- ZnInGaO4 (indium gallium zinc oxide) (R3m), Na substitutional on In, modeled as ordered, q = -2 defects at 1E20/cm³, no phonon scattering by electrons or holes: r2SCAN + T-matrix and Boltzmann transport (remark: this method missed its lab check on dopants that give free carriers; the defect's scattering is probably a little low; the change in the bonds probably reaches beyond the atoms calculated; the real, disordered material conducts heat much less well) mean phonon scattering rate at 2 THz due solely to defect-induced IFC changes 56 ns⁻¹
- β-silicon carbide, Fe substitutional on Si, q = +2, S = 2/2, without phonon–carrier scattering, n_def = 1×10²⁰ cm⁻³: PBEsol (partly with r2SCAN force constants) + T-matrix and Boltzmann transport (remark: the same calculation in r2SCAN missed its lab check on dopants that give free carriers; the defect's scattering is probably a little low; leaves out scattering by the defect's spin or reorientation; from a small supercell, whose images affect the defect strongly) mean phonon scattering rate at 2 THz due solely to defect-induced IFC changes 0.14 ns⁻¹, mean phonon scattering rate at 3 THz due solely to defect-induced IFC changes 0.74 ns⁻¹, mean phonon scattering rate at 4 THz due solely to defect-induced IFC changes 2.3 ns⁻¹, mean phonon scattering rate at 6 THz due solely to defect-induced IFC changes 11 ns⁻¹, mean phonon scattering rate at 8 THz due solely to defect-induced IFC changes 41 ns⁻¹, mean phonon scattering rate at 12 THz due solely to defect-induced IFC changes 70 ns⁻¹